Computed values

harmonic transition-state theory on optB88-vdW//rev-vdW-DF2 predicts that the splitting of surface-bound Mo(NH3)F5 into surface-bound Mo(NH2)F5 and one hydrogen adatom on the (001) face of beta-Mo2N terminated by molybdenum and nitrogen (remark: the same calculation in rev-vdW-DF2 missed its lab check on barriers) has a log10 of the forward rate constant in s⁻¹ (200 °C) of 1.4, a log10 of the forward rate constant in s⁻¹ (300 °C) of 3.5, a log10 of the forward rate constant in s⁻¹ (400 °C) of 5.0 and a log10 of the backward rate constant in s⁻¹ (300 °C, per site at unit coverages) of 0.8.